DFT results

NaNiAsO4 (R-3) / r2SCAN+U / avg. spin mag. moment per Ni (own + induced): 2 Bohr magnetons